Computed values

We ran transition-state theory on optB88-vdW//r2SCAN+rVV10 on the reaction HfCpCl3 → Hf(C5H5)Cl2* + Cl* (HfCpCl3 = trichloro(cyclopentadienyl)hafnium) at a full inhibitor layer of (dimethylamino)trimethylsilane (bound by SiMe3(NMe2) → SiC5H14N* + ½ H2; 2.0 per nm²), less one molecule per cell, on clean W(110) (1.48 nm² periodic slab, gas held at 10 Pa) (remark: not checked against measurements; an upper limit; with estimated vibrations) and found that its log10 of the net rate per site in s⁻¹, ignoring competing reactions (150 °C) is 4.1, its log10 of the net rate per site in s⁻¹, ignoring competing reactions (250 °C) is 4.1 and its log10 of the net rate per site in s⁻¹, ignoring competing reactions (350 °C) is 4.1.